{"formula": "tetragonal BaHf2O6Sr", "sg": "P4/mmm, tetragonal", "xc": "DFT (LDA)", "remark": "doubtful: it includes the strain energy of another functional's geometry", "formation energy [eV/atom]": -3.69}